Computed values

r2SCAN gives Sr2ZrTiO6 (space group Fm-3m, No. 225) (remark: doubtful: it includes the strain energy of another functional's geometry) an energy of mixing from SrTiO3 and SrZrO3 in the Pm-3m structure of 0.601 meV/atom.